Calculated properties

| Formula | System | Theory | Remark | Gibbs energy barrier at 25 °C (largest rise from the reactants or any minimum reached first) [kJ/mol] | Log10 of the Eyring rate per bond in s⁻¹ (25 °C, 1 mol/L of etchant) |
|---|---|---|---|---|---|
| oxidation of the Si–Ge bond in the SiGe cluster model SiH(GeH₃)(OH)-GeH₃ by H₂O₂ in aqueous solution | stepwise oxidative pathway, 1 M etchant, 3 added explicit waters | PBE0-D3(BJ)/SMD//B3LYP-D4 | this method missed its lab check; ωB97M-V's barriers for Ge and SiGe are far above those from measured etch rates | 77.8 | -0.8 |
| the aqueous cleavage of the Ga-P bond of Ga(OH)2(H2O)-PH2 (a cluster model of GaP) by HF | 3 further explicit waters, etchant at 1 mol/L, a path on which the metal first binds the new group | ωB97M-V/SMD//B3LYP-D4 | this method missed its lab check; the metal has fewer neighbors than in many solids, so may react far more easily than its film; the metal may hold too few waters; ωB97M-V's barriers on metals are below measured ones | 75.8 | -0.5 |